First-principles data

Calculations on TiCl4 adsorbed on bare hexagonal La2O3(0001) (coverage 0.83 per nm², intact) with r2SCAN+rVV10 yield a shortest bond from adsorbate Cl to surface La of 3.14 Å, a shortest bond from adsorbate Ti to surface O of 1.73 Å and a largest Δd(Ti-Cl) on adsorption of 0.310 Å.